First-principles data

trigonal Pt₃NbS₃Se₅ (P3m1, #156), +2.25% [0001] uniaxial strain; LDA; average DOS within approximately ±0.4 eV of the Fermi level 0.309 states/eV per atom
rhombohedral Y₂Ta₃S₆ (R32, #155), lattice parameters set to Ta₃In₂S₆ values; OFR2; average DOS within approximately ±0.4 eV of the Fermi level 0.565 states/eV per atom
orthorhombic FeY₂C (Immm, #71), spins antiparallel between neighbouring (001) planes; r2SCAN+SOC; average DOS within approximately ±0.4 eV of the Fermi level 0.642 states/eV per atom; highest spin moment of any atom 1.333 μ_B; largest magnitude of the atomic orbital moment μL 0.024 μ_B
monoclinic ordered Sn₀.₅Ge₀.₁₈₇₅Si₀.₃₁₂₅ (Pm, #6); r2SCAN; average DOS within approximately ±0.4 eV of the Fermi level 0.092 states/eV per atom
In2SnSe (Amm2); PBEsol (remark: doubtful); average DOS within approximately ±0.4 eV of the Fermi level 0.269 states/eV per atom
monoclinic ordered Co₃Al₂.₅Ga₁.₅ (Pm, #6), Pm atomic arrangement with 50% mixed pairs; r2SCAN; average DOS within approximately ±0.4 eV of the Fermi level 0.662 states/eV per atom; E − E(Pm order, 75% unlike pairs) 0.940 meV per atom
rhombohedral CrBaF₆ (R3̄m, #166), spin-restricted; SOGGA; average DOS within approximately ±0.4 eV of the Fermi level 1.035 states/eV per atom
trigonal TaZr₃Se₈ (P3̄m1, #164); rev-vdW-DF2; average DOS within approximately ±0.4 eV of the Fermi level 0.290 states/eV per atom
orthorhombic V₆ZrHfGe₄ (Amm2, #38); HSE06; average DOS within approximately ±0.4 eV of the Fermi level 0.327 states/eV per atom
orthorhombic TiNb₃O₈ (Pmmm, #47); r2SCAN; average DOS within approximately ±0.4 eV of the Fermi level 0.495 states/eV per atom
orthorhombic nickel monosilicide (Pmmm, #47); LAK; average DOS within approximately ±0.4 eV of the Fermi level 0.336 states/eV per atom
orthorhombic PbCu₂BeTe₄ (Ama2, #40); HSE06; average DOS within approximately ±0.4 eV of the Fermi level 0.231 states/eV per atom